formula	case	method	remark	log10 of the net rate per site in s⁻¹, ignoring competing reactions (150 °C)	log10 of the net rate per site in s⁻¹, ignoring competing reactions (250 °C)	log10 of the net rate per site in s⁻¹, ignoring competing reactions (350 °C)
amorphous SiO₂ film surface with an areal OH density of 4.1/nm²	reaction O-H* + Ru(EtCp)(dmpd) → O-Ru(EtCp)* + Hdmpd (Ru(EtCp)(dmpd) = (2,4-dimethylpentadienyl)(ethylcyclopentadienyl)ruthenium) at a full inhibitor layer of butylphosphonic acid (bound by BuPO3H2 + OH* → PC4H10O3* + H2O; 3.4 per nm²), lateral cell area 1.45 nm², under 10 Pa of gas	transition-state theory on ωB97M-V//r2SCAN+rVV10	not checked against measurements; from a constrained structure, not a true saddle; one patch of a glass that a learned potential made; the final products' energy is unknown; the slab has a lower form; with estimated vibrations	-32.3	-26.4	-22.4